First-principles data

formula	theory	W_sep [J m⁻²]	shortest nearest-neighbor distance across the interface [Å]	interface dipole potential step ΔV [eV]
R3c BiAlO3(11-20) on Fm-3m KBr(110)	r2SCAN+rVV10	0.569	2.60	1.24
Pb2ZrTiO6 (100) [I4mm] [perovskite (110)] grown on GaP (100) [F-43m]	r2SCAN+rVV10	1.52	1.81	-1.06